Simulation summary

Task: estimate the r2SCAN+rVV10 result for TiSbS₃ (space group Pnma).
Answer: worst-axis ρ_0λ 286 ×10⁻¹⁶ Ω m² and spin polarization of the current 100 %

Task: estimate the r²SCAN result for Sr₂AuIn₇ (space group P4mm).
Answer: cell volume per atom 27.6 Å3/atom

Q: What does GW (G0W0@HSE06) give for Sb₄Te₃Se₃ (space group Cm)?
A: The calculated energy gap is 0.36 eV.
Experimentally, Sb2Se1.5Te1.5 (alloy) has an optical gap of 0.09 eV (optical properties).

Task: estimate the r2SCAN+rVV10 result for CsAuSiS₃ (space group C2/m).
Answer: S 3p-band center vs. VBM (occupied states) -2.74 eV

Task: estimate the r²SCAN result for Na₅Hf₂F₁₃ (space group C2/m).
Answer: VB1–VB2 splitting 0.00 eV

Q: What does r²SCAN give for YScMg₂ (space group P4/mmm)?
A: The DOS(E_F) is 0.99 per eV per atom.

Q: What does r²SCAN give for Ge (space group I4/mmm)?
A: The reflectance at a wavelength of 450 nm is 52 %, the reflectance at a wavelength of 550 nm is 46 %, the reflectance at a wavelength of 633 nm is 42 % and the reflectance at a wavelength of 650 nm is 41 %.

Q: What does r2SCAN+U+rVV10 give for KLiWBr₆ (space group P3̄1c)?
A: The effective mass of electrons in the (001) plane is 2.1 m0 and the electron effective mass along c is 2.0 m0.